Calculated properties

1. Sr2PbO4 (strontium orthoplumbate) [I4/mmm]: PBEsol hole conductivity effective mass (directional harmonic mean) 1.406 m₀
2. W2MoSe4Te2 [P3m1]: SevenNet-0+D3(BJ) (machine-learned potential) volume 21.9 Å^3/atom